Calculated properties

## reaction Al(C2H5)* → Al* + C2H5* on Al-terminated Al3Ti(110) precovered with 10.7 C per nm², A = 1.4 nm²
r2SCAN+rVV10//rev-vdW-DF2 results
remark: the same calculation in rev-vdW-DF2 missed its lab check on clean surfaces' barriers; the surface itself rearranges; the layer has a lower arrangement that the search missed; may include a further rebuilding of the surface
forward activation barrier from the adsorbed reactant: 0.67 eV

## α-aluminium oxide, substitutional yttrium on the aluminum site adjacent to an oxygen monovacancy, charge +1, spin 1/2, about C1 symmetry, nucleus: Y with 9 O at 2.07 to 3.04 Å, part of the defect, 3.06 Å from the atom with the most spin
PBEsol on HSE06 geometries results
remark: the isotropic part lacks core polarization
⁸⁹Y isotropic hyperfine coupling constant: -133 MHz
⁸⁹Y uniaxial hyperfine constant (A∥ − a$_{iso}$)/2: -12.3 MHz

## gas-phase proton-transfer reaction Si(OCH$_{3}$)$_{2}$(OH)$_{2}$ + H$_{2}$O → Si(OCH$_{3}$)(OH)$_{3}$ + CH$_{3}$OH
ωB97X-D3(BJ) results
molar reaction entropy Δ$_{r}$S at T = 298 K and p = 1 bar: 13.7 J/(mol K)
ΣZPE(products) − ΣZPE(reactants): 4.0 kJ/mol

## molybdenum (Im$\bar{3}$m, no. 229), Cl_Mo + O_i defect complex, 108-site cell, d$_{pair}$ = 4.08 Å, 1 host neighbor in common, CN(O–Mo) = 5
PBEsol on rescaled r2SCAN geometries results
remark: not checked against measurements; the interaction reaches far, so further shells and periodic images may matter
E$_{bind}$ (> 0 attractive, < 0 repulsive): 0.352 eV

## Ru(NH$_{2}$)F$_{4}$···NH$_{3}$ precursor complex on the gas-phase protolysis pathway to Ru(NH$_{2}$)$_{2}$F$_{3}$ + HF, S = 1/2
ωB97X-D3(BJ) results
entropy relative to the separated reactants at 298 K and 1 bar: -144.1 J/(mol K)
net charge of the first reactant fragment from Hirshfeld population analysis: -0.26 e
fragment spin population of reactant 1: 1.00

## one additional Cl atom incorporated in an amorphous Al$_{60}$Ti$_{40}$ matrix, mean across supercells
r2SCAN on a learned potential's geometries results
remark: a learned potential made the glass; too high, as those sites weren't relaxed in DFT
median relative site energy vs. the most stable site, other sites only: 1.93 eV

## amorphous InGaZnO4 with 6.9 OH per nm², O atom (in C2H7OSn; bonded to H and Sn; accepting an H bond from O, donating an H bond to O) of the adsorbed product of the step O-SnMe3* + H2O → O-SnMe2(OH)* + CH4 (earlier: SnMe4 binds at O-H and loses Me as CH4), coverage 0.86 per nm²
r2SCAN on r2SCAN+rVV10 geometries results
remark: one small patch, and a learned potential made the glass; the surface is metastable, as it has a lower form; the product may have lower forms
ground-state QTAIM charge of O: -1.33 e
QTAIM charge of O in the presence of the core hole, including the hole's charge: -0.82 e
gain in QTAIM electron population of the adsorbate due to the core hole (exaggerates the charge transfer): 0.18

## amorphous AlOF model, ligand transfer F* + SiCl(CH3)3 → Cl* + SiF(CH3)3, which hands Cl to a top Al atom (originally bonded to 4 F and 2 O), cell area 1.39 nm²
r2SCAN+rVV10 results
remark: one site of one small amorphous model; the starting site has a lower form
interatomic Cl-Al distance in the activated complex (bond made by the reaction): 2.68 Å
interatomic Si-F distance in the activated complex (bond made by the reaction): 2.12 Å
r(Si-Cl) at the TS, bond broken: 2.45 Å
r(F-Al) at the TS, bond broken: 3.51 Å
lower bound on the imaginary frequency of the first-order saddle point: 144 cm-1

## alpha-quartz silicon dioxide (P3$_{2}$21, no. 154), substitutional carbon on the silicon site adjacent to a hydrogen interstitial defect, μ$_{tot}$(q = +1) = 0 μB, μ$_{tot}$(q = 0) = 1 μB, q = 0 in a metastable atomic configuration
r²SCAN results
remark: one charge is never the lowest (negative U); such values missed their lab check
Franck–Condon energy E$_{FC}$ in final charge state +1, from the ground-state geometry of initial charge state 0: 2.67 eV
Franck–Condon energy E$_{FC}$ in final charge state 0, from the ground-state geometry of initial charge state +1: 1.94 eV

## carbon (Fd$\bar{3}$m, no. 227), substitutional sulfur adjacent to a single vacancy, charge -1, spin 1/2, about D3d symmetry, nucleus: S with 6 C at 1.97 Å, part of the defect and with the most spin
r2SCAN on HSE06 geometries results
remark: the isotropic part lacks core polarization
isotropic hyperfine parameter a for ³³S: 1071 MHz
uniaxial hyperfine constant (A∥ − a)/2 of sulfur-33: -3.01 MHz

## interstitial O near SiO$_{2}$ on polar Al$_{0.25}$Ga$_{0.75}$N faces, 0.5 Å into the amorphous SiO2 from interface 2, the N face, (000-1), of Al0.25Ga0.75N against SiO2, bonded to 1 Ga + 1 Si at charge +2, bonded to 1 Ga + 1 Si at charge -2
HSE06 results
remark: one site in one model; a metastable level; the defect moves or rebonds away from this site; its depth differs with its charge; this method missed its lab check; includes rebonding
mass-weighted displacement ΔQ between charge states 0 and -1: 13.6 amu^½ Å

## intermediate in the aqueous cleavage of the Si-Si bond of SiH(SiH3)2-SiH3 (a cluster model of silicon) by F⁻, no further explicit waters, etchant at 1 mol/L, associative path; at this point: adduct
ωB97M-V/SMD//B3LYP-D4 results
Wiberg bond index of the Si–Si bond to the leaving group: 0.96
partial charge on the central Si from IAO population analysis: 0.45 e
intrinsic atomic orbital (IAO) charge of the departing silicon: 0.33 e
Wiberg bond order of the new Si–F bond: 0.33

## reaction TiF$_{4}$* + H* → TiF$_{3}$* + HF* on the Si/Ti-terminated Ti$_{5}$Si$_{3}$(0001) surface
rev-vdW-DF2 results
remark: this method puts whole depositions too far uphill; the program warned about an electronic state
ΔE$_{rxn}$ (species adsorbed separately): 2.15 eV

## a-InZnO (In:Zn = 2:1), O atom (bonded to 1 In and 3 Zn; 3.43 Å from the defect) at interstitial H (charge -1; as H on metal; nearest metals In at 2.0 Å, In at 2.1 Å, In at 2.8 Å, In at 3.0 Å and Zn at 3.0 Å)
r²SCAN results
remark: not checked against measurements; a learned potential made the glass; usually not the lowest form at this charge; includes a lasting rearrangement of the glass; without the cell's charged background, about 0.2 eV higher per unit of positive charge; with the core hole its sign may differ
initial-state ΔBE(O 1s) vs. the O mean in the defect-free film: 0.01 eV
ΔE$_{B}$(O 1s, initial state) with respect to the same site in the defect-free cell: 0.11 eV

## polar o-HfO$_{2}$ with 6.25% of the cations replaced by La and 1.56% of the O sites left vacant as compensation, epitaxial constraint: polar phase (111), biaxial strain -3%, orientation of lowest energy for this phase, 1 SQS, Hf$_{30}$La$_{2}$O$_{63}$
LDA results
remark: not checked against measurements
ΔE relative to the polar Pca2_1 film: -1.4 meV per formula unit

## amorphous In-Ga-Zn oxide (In:Ga:Zn = 2:3:1), In atom (bonded to 5 O; 2.18 Å from the defect) at an O vacancy (charge +2; the missing O was bonded to 1 In and 2 Ga; nearest metals Ga at 2.2 Å, In at 2.2 Å, Ga at 2.8 Å, Zn at 3.0 Å and In at 3.1 Å)
HSE06 on r2SCAN geometries results
remark: such values missed their lab check, which had only other elements; a learned potential made the glass
nuclear quadrupole interaction constant C_Q(¹¹⁵In): 345 MHz

## hafnium dioxide (Pca2$_{1}$, no. 29), substitutional titanium on the hafnium site adjacent to a hydrogen interstitial defect, q = 0, point group C1
RPBE at r2SCAN's lattice results
d(H–O) at the defect: 0.977 Å
H···A distance (A = nearest acceptor faced by the defect H, here O): 2.061 Å

## amorphous GeSe2, one He atom, at one cell's bottleneck, in a ring of 10 Ge and 10 Se atoms, centred 2.5 Å from the nearest atom of the undisturbed glass, closest contact He to Se 2.70 Å
transition-state theory on r2SCAN+rVV10 results
remark: not checked against measurements; a learned potential made the glass; uncertain by an order of magnitude or more; a real film may be far more permeable
log₁₀[P/(mol m⁻¹ s⁻¹ Pa⁻¹)] (that cell, dilute gas, 25 °C): -16.8
log₁₀[P/(mol m⁻¹ s⁻¹ Pa⁻¹)] (that cell, dilute gas, 200 °C): -15.4
log₁₀[P/(mol m⁻¹ s⁻¹ Pa⁻¹)] (that cell, dilute gas, 400 °C): -14.7

## a free-standing (001) film of 6 cation layers cut from polar orthorhombic (Pca21) ZrO2, polar axis c, 1×2 cell, with 2 × (OH⁻ added on the positive face and H⁺ added on the negative face), doped with 1 Al for Zr and 1 F for O per 53 Å² cell, dopants in the outermost cation layer at the polarization's positive face
LDA on r2SCAN+rVV10 geometries results
remark: not checked against measurements
solution energy per aluminum atom, corundum and HF in, monoclinic ZrO$_{2}$ and H$_{2}$O out: -1.157 eV per Al

## the reactant complex of the gas-phase protolysis TiF4 + CH3SH → Ti(CH3S)F3 + HF, singlet
ωB97X-D3(BJ) results
titanium–fluorine distance for the bond that the reaction cleaves: 1.77 Å
titanium-fluorine bond order from Mayer analysis for the bond that the reaction breaks: 0.92
hydrogen–sulfur distance for the bond that the reaction cleaves: 1.34 Å
hydrogen-sulfur bond order from Mayer analysis for the bond that the reaction breaks: 0.96
r(Ti–S) for the bond made in the reaction: 2.74 Å
titanium-sulfur bond order from Mayer analysis for the bond that the reaction forms: 0.39

## tetragonal rutile stannic oxide, substitutional gold on the tin site, lowest formation energy configuration for each q
r²SCAN results
remark: not checked against measurements
lowest principal value of the defect elastic dipole, q = +1, Fermi energy at the valence-band maximum (expansion positive): -6.7 eV
P$_{2}$ (principal elastic dipole components ordered P$_{1}$ ≤ P$_{2}$ ≤ P$_{3}$, positive = expansive), q = +1, E$_{F}$ = E$_{VBM}$: -2.1 eV
largest principal value of the elastic dipole tensor in charge state +1 with the Fermi level at the VBM (positive for lattice expansion): -2.1 eV

## a-InGaO (In:Ga = 1:1), O atom (bonded to 2 In and 1 Ga; 3.49 Å from the defect) at interstitial H (charge +1; as a hydroxyl; nearest metals In at 2.6 Å, In at 2.6 Å, In at 3.0 Å, In at 3.4 Å and In at 3.4 Å)
LAK on r2SCAN geometries results
remark: such values missed their lab check; a learned potential made the glass
¹⁷O C_Q: 5.13 MHz

## gas-phase proton-transfer reaction TiCl$_{3}$F + HCl → TiCl$_{4}$ + HF
transition-state theory with Eckart tunneling on PBE0-D3(BJ)//ωB97X-D3(BJ) results
remark: the same calculation in ωB97M-V missed its lab check on rates
log₁₀ of the second-order rate constant (cm³ molecule⁻¹ s⁻¹) in the infinite-pressure limit at 100 °C: -20.5
log₁₀ of the second-order rate constant (cm³ molecule⁻¹ s⁻¹) in the infinite-pressure limit at 200 °C: -19.0
log₁₀ of the second-order rate constant (cm³ molecule⁻¹ s⁻¹) in the infinite-pressure limit at 300 °C: -18.0
log₁₀ of the second-order rate constant (cm³ molecule⁻¹ s⁻¹) in the infinite-pressure limit at 400 °C: -17.2

## the reaction Zr(CH3O)(MeCp)2(CH3)(g) + 2 SiH3N(CH3)2(g) → ZrSi2(s) + MeCpH(g) + cyclo[C(CH2)CHCHCHCH](g) + 2 CH3NCH2(g) + 1/2 C2H4(g) + HCHO(g) + 5 H2(g), MeCpH: 1-methylcyclopentadiene
rev-vdW-DF2 results
remark: this method missed its lab check, putting depositions too far uphill
E$_{elec}$(products) − E$_{elec}$(reactants): 7.18 eV
reaction free energy at 200 °C with each gas at 1 bar: 1.60 eV
reaction free energy at 300 °C with each gas at 1 bar: 0.62 eV
reaction free energy at 400 °C with each gas at 1 bar: -0.36 eV

## HfZrO4 (Pc), W on Hf's site next to Y on Hf's site, polar orthorhombic phase, Hf and Zr in alternate (001) planes, charge -1, spin 1, about C1 symmetry
DD-PBE0 on HSE06 geometries results
total net spin on hafnium atoms: 0.02 electrons
total net spin on oxygen atoms: 0.42 electrons
total net spin on tungsten atoms: 1.50 electrons
total net spin on yttrium atoms: 0.00 electrons
total net spin on zirconium atoms: 0.06 electrons

## a-GaZnO (Ga:Zn = 5:1), O atom (bonded to 3 Ga at 1.86 to 2.09 Å), sample 8, generated by quenching, no defect introduced
r²SCAN results
remark: such values missed their lab check; a learned potential made the glass
¹⁷O C_Q: 4.78 MHz
η (EFG): 0.88

## gas-phase reaction MoH2Cp2 + Si(NH2)4 → MoH2(NH2)Cp + Si(NH2)3(cyclo[CHCHCHCHCH]), second reactant: a molecular model of an amino group; surface modeled: silicon nitride
r2SCAN-D4//ωB97X-D3(BJ) results
remark: not checked against measurements; the saddle lies below the separated products; another of the model's groups binds in the highest saddle, which may lie too low; a lower saddle may exist
298 K activation enthalpy for the singlet channel measured from the separated-reactant asymptote: 233.7 kJ/mol

## a shorted capacitor of wurtzite Al0.67Sc0.33N (0001) on Pt(111) and under W-ended WN(0001), 8 cation planes thick, ordered alloy with zigzag chains of the rarer cation, fcc Pt and NiAs-type WN strained to fit the film, abrupt single-domain model
TASK on r2SCAN+rVV10 geometries results
remark: not checked against measurements
difference in average electron barrier height of the two interfaces (polarization up minus down): 0.20 eV

## substitutional indium (In_Hf) near the interface in an amorphous HfO$_{2}$-on-InGaZn$_{4}$O$_{7}$ stack, both layers amorphous, interface 2, depth 1.1 Å into a-HfO$_{2}$, 6 oxygen neighbors
r²SCAN results
remark: one site in one model; involves a charge at which the stack's own anions bond to each other; not converged with the cell's size; the same calculation in HSE06 missed its lab check
Fermi level above the amorphous InGaZn$_{4}$O$_{7}$ VBM at which charge states +1 and -1 have equal formation energy: 0.51 eV

## table salt (Fm$\bar{3}$m, no. 225), sheared along [110] on (001), cell otherwise free to relax
r²SCAN results
shear modulus G at small strain: 14.5 GPa

## cubic yttrium(III) oxide (Ia$\bar{3}$, no. 206), substitutional nitrogen on the oxygen site adjacent to substitutional nitrogen on the oxygen site, lowest formation energy configuration for each q
r²SCAN results
remark: not checked against measurements
Ω$_{rel}$ for q = +2 with E$_{F}$ at the valence-band maximum: 6.7 Å³
relaxation volume for q = +2, E$_{F}$ at the CBM: 15.4 Å³

## wurtzite aluminium nitride (P6$_{3}$mc, no. 186), substitutional boron on the aluminum site adjacent to substitutional beryllium on the aluminum site, lowest formation energy configuration for each q
r²SCAN results
remark: not checked against measurements
lowest principal value of the defect elastic dipole, q = -1, Fermi energy at the valence-band maximum (expansion positive): -23.4 eV
P$_{2}$ (principal elastic dipole components ordered P$_{1}$ ≤ P$_{2}$ ≤ P$_{3}$, positive = expansive), q = -1, E$_{F}$ = E$_{VBM}$: -15.6 eV
largest principal value of the elastic dipole tensor in charge state -1 with the Fermi level at the VBM (positive for lattice expansion): -13.9 eV